[r2SCAN on HSE06 geometries] alpha-quartz SiO2 (space group P3221), As_Si-Al_Si complex, charge +1, spin 1/2, about C1 symmetry, nucleus: O with 1 Si at 1.68 Å and 1 Al at 1.81 Å, with the most spin (remark: HSE06, which gave the structure, may spread the hole too far): ¹⁷O quadrupole coupling constant = -7.69 MHz, spin density integrated over the atom's Voronoi cell = 0.529 electrons